Computed values

Ba2TaO4 [I4/mmm], +1.6% uniaxial strain along [001], other dimensions held by HSE06 => calculated bandgap 0.0 eV